DFT results

Calculations on hexagonal Ti2SeO (space group #189) with PBEsol yield an energy of formation of -1.5 eV per atom.

Calculations on monoclinic magnesium tin nitride (MgSnN2) (space group #8) (on the lattice of MgGeN2) with PBEsol yield a lowest optical phonon at the zone centre (negative if imaginary) of 72.18 cm⁻¹.

With r2SCAN+D3(BJ), we obtain for cubic Si4C3Ge (space group #215) (+3% biaxial strain in the (001) plane) a calculated band gap of 0.0 eV.

With r2SCAN+D3(BJ), we obtain for AlSe (space group C2/m) (remark: doubtful: two programs disagree under rev-vdW-DF2) a lattice constant c of 5.728 Å.

With HSE06, we obtain for Ca3SnPb2Te6 (space group C2/m) an energy of mixing from CaSnTe2 and CaPbTe2 in the P4/mmm structure of 0.426 meV/atom.

With PET-OMAD-S (machine-learned potential), we obtain for tetragonal LaSi2TaO8 (space group #119) a shear modulus (Hill average) of 70.16 GPa, a Young's modulus (Hill average) of 187.6 GPa, an elastic constant C11 of 347.6 GPa, an elastic constant C12 of 61.94 GPa, an elastic constant C13 of 129.4 GPa and an elastic constant C33 of 418.6 GPa.

Calculations on Ti2Pt2GeC (space group R3m) with PET-OMAD-S (machine-learned potential) (remark: without LO-TO splitting) yield a top optical phonon of 337 cm⁻¹.

Calculations on 1T-hafnium(IV) selenide (+3.6% shear strain between [1-100] and [11-20]) with r2SCAN+D3(BJ) yield a lowest optical phonon at the zone centre (negative if imaginary) of 102.0 cm⁻¹, a mean lattice thermal conductivity at 300 K of 8.607 W/(m K), a lattice thermal conductivity across the c axis at 300 K of 11.82 W/(m K), a lattice thermal conductivity along the c axis at 300 K of 2.187 W/(m K) and a mean lattice thermal conductivity at 300 K with a single isotope of each element of 8.700 W/(m K).

Calculations on RuCuGa2 (space group P4/mmm) with PET-MAD-S 1.6 (machine-learned potential) yield a shear modulus (Hill average) of 48.35 GPa, a Young's modulus (Hill average) of 131.3 GPa, an elastic constant C11 of 264.4 GPa, an elastic constant C12 of 80.57 GPa, an elastic constant C13 of 118.0 GPa and an elastic constant C33 of 227.8 GPa.

With HSE12s, we obtain for hexagonal VC2 (space group #191) (on the lattice of VB2) a calculated band gap of 0.0 eV.

With r²SCAN, we obtain for Pt2Co5NiGe4 (space group Fmm2) (remark: doubtful) a volume of 13 Å³ per atom.

With HSE06, we obtain for trigonal BeCd2SSe2 (space group #156) a mean electron mass of 0.17 electron masses.